Computed values

At the DFT (r2SCAN) level, B2 PdMn (biaxially strained by -1.2% in the (001) plane) (remark: not the ground state) shows a density of states within about 0.2 eV of the Fermi level of 0.451 states/eV per atom, a mean Fermi velocity of 5.757 10⁵ m/s, a spin polarisation near the Fermi level of -37.98 %, a largest spin moment on one atom of 4.257 μB, an orbital moment of the most magnetic element of 0.000 μB and a mean in-plane stress, positive in tension of 1.598 GPa. Experimentally, unstrained PdMn (CuAuI type, P4/mmm) has an ordered moment of 4.4 μB (for Mn, 298 K, neutron diffraction).
At the r2SCAN+rVV10 level, Li8Si (I4/mmm) shows a calculated band gap of 0.0 eV.
According to DFT (r2SCAN), Sr2AuGa (Amm2) has a density of 6.003 g/cm³, a mean distance to the nearest neighbour of 2.935 Å, a lattice constant a of 4.603 Å, a lattice constant b of 4.775 Å, a lattice constant c of 11.12 Å and a mean distance from the Ga site to its 2 nearest neighbours of 2.609 Å.
According to optPBE-vdW, monoclinic Cu3RuCa2O6 (C2/m) has a net moment of 0.2 μB per atom.